DFT results

compound & space group & theory & mean nearest-neighbour (NN) separation for silicon [Å] & mean nearest-neighbour (NN) separation for titanium [Å] \\
\hline
Mg2TiSiO6 & Cm, monoclinic & DFT (PBE) & 1.660 & 1.747 \\